Calculated properties

Formula, System, Method, Remark, Result
the reaction Ir(MeCp)(chd)* → Ir(chd)* + (MeCp)* on Ir(100), "chd: 1,3-cyclohexadiene", harmonic transition-state theory on optB88-vdW//rev-vdW-DF2, the same calculation in rev-vdW-DF2 missed its lab check on barriers, "log10 of the reverse rate constant in s⁻¹ at 300 °C, per site at unit coverages -3.4; log10 of the reaction probability per gas-surface collision at 300 °C 0.0"
the reaction SiH2I2* → SiHI2* + H* on Co/Si-terminated CoSi(100) precovered with 0.6 iPr-dad per nm², "1.56 nm² cell, iPr-dad: 1,4-diisopropyl-1,4-diazabutadiene", harmonic transition-state theory on optB88-vdW//rev-vdW-DF2, the same calculation in rev-vdW-DF2 missed its lab check on clean surfaces' barriers; an adsorbed state may be short-lived, "log10 of the reverse rate constant in s⁻¹ at 300 °C, per site at unit coverages 7.4"
the reaction HCOOH* → HCOO* + H* on Mo(321) precovered with 6.3 Br per nm², 1.11 nm² cell, harmonic transition-state theory on RPBE//rev-vdW-DF2, -, "log10 of the reverse rate constant in s⁻¹ at 300 °C, per site at unit coverages 1.2"
the reaction Al(C2H5)2(EtCp)* → Al(C2H5)2* + (EtCp)* on Al/Ru-terminated RuAl(110), -, harmonic transition-state theory on RPBE//rev-vdW-DF2, -, "log10 of the reverse rate constant in s⁻¹ at 300 °C, per site at unit coverages 5.3; log10 of the reaction probability per gas-surface collision at 300 °C -3.0"
N2O* → N2* + O* on Ru(0001) with 3.1 Me-amd per nm², "1.59 nm² cell, Me-amd: N,N'-dimethylacetamidinate", harmonic transition-state theory on RPBE//rev-vdW-DF2, the saddle has no imaginary mode on a rigid slab; the saddle is mainly another motion than the bond's breaking, "log10 of the reverse rate constant in s⁻¹ at 300 °C, per site at unit coverages -14.0; log10 of the reactive sticking probability at 300 °C, assuming no blocking by the layer -7.7"
reaction SiH3Cl* → SiH3* + Cl* on Si-terminated tetragonal MoSi2(112) precovered with 3.6 (Cp) per nm², slab area 1.65 × 10⁻¹⁴ cm² per cell, harmonic transition-state theory on optB88-vdW//rev-vdW-DF2, "the same calculation in rev-vdW-DF2 missed its lab check on clean surfaces' barriers; the layer rearranges into a higher form than its reference, and a lower one may exist; the barrier may be too high, as the path starts above the reactants' lowest state; the search may have missed a lower arrangement of the layer", "log10 of the reverse rate constant in s⁻¹ at 300 °C, per site at unit coverages -0.2"
NH3* → NH2* + H* on Rh(111) already carrying 11.9 × 10¹⁴ F adatoms/cm², slab area 1.01 × 10⁻¹⁴ cm² per cell, harmonic transition-state theory on r²SCAN+rVV10//rev-vdW-DF2, "the same calculation in rev-vdW-DF2 missed its lab check on clean surfaces' barriers; the layer rearranges into a higher form than its reference, and a lower one may exist; the slab's lower magnetic state isn't used", "log10 of the reverse rate constant in s⁻¹ at 300 °C, per site at unit coverages 8.8"